Simulation summary

Ba2ZrTiS6 (R-3m) by HSE06 + SOC => intrinsic Seebeck coefficient along the a axis at 300 K -274 uV/K, Sc (undoped, 300 K) -815 uV/K